Simulation summary

orthorhombic Fr₃KBrCl₃ in Amm2, #38 was studied in r²SCAN, where its conduction-band effective mass equals 0.38 mₑ. tetragonal SrAl₂Te₄ in P4/nbm, #125 was studied in BLYP, where its conduction-band effective mass equals 0.28 mₑ. Within GGA-PBEsol, Ba2SiSe2S2 in P21/m is found to have a conduction-band effective mass of 0.49 mₑ. rhombohedral HfS₂ in R3̄m, #166 was studied in mTASK, where its conduction-band effective mass equals 0.53 mₑ.